First-principles data

Crystal; System; Theory; Remark; Segregation energy from layer 9 to layer 3 (between dimer rows), negative if favorable [eV]; Segregation energy from the ninth to the third atomic layer (under a dimer row), negative if favourable [eV]; Segregation energy from layer 9 to layer 4 (between dimer rows), negative if favorable [eV]; Segregation energy from the ninth to the fourth atomic layer (under a dimer row), negative if favourable [eV]; ΔE_seg (L9 → L6), <0 favourable [eV]
clean Si(001)-2×1 whose outermost atomic layer is Sb; neutral C atom on Si's site, 2.36 nm² supercell; ωB97M-V//r²SCAN+rVV10; r2SCAN+rVV10 missed its lab check; 0.35; -0.75; 0.22; -0.48; -0.03